[GGA-PBEsol] WSiC2 in P3m1, (11-20) slab, t_film = 6.2 Å: mean distance to the nearest neighbour = 1.880 Å, distance between the film's outermost nuclei = 4.906 Å, shortest distance between two atoms = 1.797 Å
[PBE0@PBE] Ta2O5 in Cmmm: calculated widest gap near the Fermi level = 4.658 eV, calculated gap between filled and empty levels = 4.658 eV; vs experiment: Ta2O5 (phase not stated): band gap 4.2 eV (300 K)
[rVV10] PdGe, (001) film, about 10 Å thick, with Si for the outermost Ge (remark: doubtful): density of states within about 0.2 eV of the Fermi level = 0.553 states/eV per atom
[SevenNet-l3i5 (machine-learned potential)] ordered Cd0.6Zn0.4S0.8Se0.2 in Cm, neutral V_S defect (site 3 of 4), 30-atom supercell, referenced to the pure elements: formation energy = 3.23 eV
[PW91] Mg2ZnO3 in Immm, (001) surface, 4.5 Å film: ionization energy = 3.57 eV
[rev-vdW-DF2] SnSe, (001) film, about 12 Å thick: electron affinity = 3.87 eV
[GGA-PBEsol] Ga2AlAs3 in P3m1, neutral As_Al defect, 24-site supercell: mean outward shift of the defect site's first shell of neighbours = 0.108 Å, largest shift of a host atom = 0.127 Å
[r²SCAN] ordered Sc0.5In0.5N in R-3m, (11-20) slab, t_film = 14.8 Å: mean distance to the nearest neighbour = 2.200 Å, distance between the film's outermost nuclei = 12.95 Å, shortest distance between two atoms = 2.074 Å
[SevenNet-0 (machine-learned potential)] Y3Si2F in P-4m2, neutral V_F defect, 24-atom supercell, referenced to the pure elements: formation energy = 4.88 eV
[vdW-DF-cx] FePtNi2 in Pmmm, (110) slab, t_film = 6.2 Å (remark: doubtful: it includes the strain energy of another functional's geometry): surface energy = 2.47 J/m2
[r²SCAN] ordered Ge0.5Sn2.5N4 in F-43m, Sb_Sn defect (4-fold site), 5% Sb-doped: lattice constant a = 8.937 Å, mean distance from the doped site to its 4 nearest neighbours = 2.024 Å, change in volume per atom = 0.664 %
[LDA] Zr3MoC4 in R-3m, neutral Mo_Zr defect (site 1 of 2), 32-site supercell: density of states within about 0.4 eV of the Fermi level = 0.285 states/eV per atom